First-principles data

Compound & Symmetry & Functional & DD-r²SCANH direct–fundamental gap difference Eg,dir − Eg [eV] \\
\hline
ordered MgTe0.75Se0.25 & Pmm2, orthorhombic & DD-r2SCANH with spin-orbit coupling & 0.00 \\
SrMg2F6 & P-31m & DD-r2SCANH with spin-orbit coupling & 0.06 \\
Al2(CN2)3 & R-3c, rhombohedral & DD-r2SCANH & 0.03 \\
Ti2ON2 & P1 & DD-r2SCANH & 0.00 \\
reidite (ZrSiO4) & I41/a, tetragonal & DD-r2SCANH with spin-orbit coupling & 0.10 \\
ordered AgIn0.5Al0.5Se2 & I-4, tetragonal & DD-r2SCANH with spin-orbit coupling & 0.00 \\
ordered BeSiAs1.5P0.5 & C2, monoclinic & DD-r2SCANH with spin-orbit coupling & 0.08 \\
chalcopyrite NaPN2 & I-42d & DD-r2SCANH & 0.17 \\
Sn4SeS3 & P-1 & DD-r2SCANH with spin-orbit coupling & 0.39 \\
AgZnGaTe3 & I-42d, tetragonal & DD-r2SCANH with spin-orbit coupling & 0.00 \\
LiNbO3-type ZnTiO3 & - & DD-r2SCANH with spin-orbit coupling & 0.08 \\
zinc-blende BeSe & F-43m & DD-r2SCANH with spin-orbit coupling & 2.02 \\
Sr2CuZn2P3 & P63/mmc & DD-r2SCANH with spin-orbit coupling & 0.21 \\
MgGa2SnN4 & Pc, monoclinic & DD-r2SCANH with spin-orbit coupling & 0.00 \\
zinc-blende GeSi & F-43m & DD-r2SCANH with spin-orbit coupling & 1.44 \\
sulvanite Cu3NbTe4 & - & DD-r2SCANH with spin-orbit coupling & 0.58 \\